Calculated properties

MACE-MPA-0 (machine-learned potential) gives the (110) surface of Mg2La3In (P4/mmm) (11.0 Å film) a surface energy of 0.7 J/m².

HSE12s gives a (100)-oriented tetragonal intermetallic TaAuAl surface (P4/nmm) (8.5 Å slab) a work function of 4.0 eV.

LDA gives a hafnium atom occupying a tantalum lattice site in 2H-TaSe₂ (P6₃/mmc) (1/8 substitution) (remark: doubtful: the cells may differ in a second way, such as a distortion that only some of them made, so their differences needn't come from the stated change) a density of states within about 0.4 eV of the Fermi level of 0.600 states/eV per atom.

HISS predicts that monoclinic ordered Pt₂Al₂.₅In₀.₅ (Cm) (remark: doubtful: it includes the strain energy of another functional's geometry) has an energy of mixing from Pt2In3 and Pt2Al3 in the P-3m1 structure of 24.95 meV/atom.